Q: What does transition-state theory on rev-vdW-DF2//r²SCAN+rVV10 give for the etch step (*O)3Si(OH) + H2O(g) → (*O)2Si(OH)2 + *OH (H2O breaking the Si-O back bond) on α-cristobalite SiO2(101) with 4.9 NH2 per nm² (1.63 nm² cell) (remark: r2SCAN+rVV10 missed its lab check on barriers; a higher saddle may lie on the way; the surface is metastable, as it has a lower form)?
A: The log₁₀[r(1 Torr, 25 °C)/s⁻¹] for reaction from the gas phase (r per free site) is -16.4, the log₁₀[r(1 Torr, 250 °C)/s⁻¹] for reaction from the gas phase (r per free site) is -8.6, the log₁₀[r(1 Torr, 600 °C)/s⁻¹] for reaction from the gas phase (r per free site) is -4.3, the log₁₀[k(25 °C)/s⁻¹] for reaction from the adsorbed complex is -12.9, the log₁₀[k(250 °C)/s⁻¹] for reaction from the adsorbed complex is -1.9 and the log₁₀[k(600 °C)/s⁻¹] for reaction from the adsorbed complex is 4.0.

Task: estimate the r2SCAN result for substitutional Mg paired with a C interstitial in carbon (Fd-3m, No. 227) (charge -1, C1 but nearly Cs symmetry, local vibrational mode: the highest of 2 found about its light atoms, mostly of atoms other than the defect's C).
Answer: vibrational frequency in the harmonic approximation 1888 cm⁻¹